DFT results

## bare β-Mo2N(001), HfCl4 adsorbed, 1.44 nm² of surface per supercell
r2SCAN+rVV10 results
remark: r2SCAN+rVV10's magnetism here may be an artefact; the slab has a lower form
shortest distance from the molecule's Cl to the surface's Mo: 2.54 Å
elongation of the molecule's most stretched Hf-Cl bond on adsorption: 8 %
net Bader charge of the adsorbed molecule: -0.79 e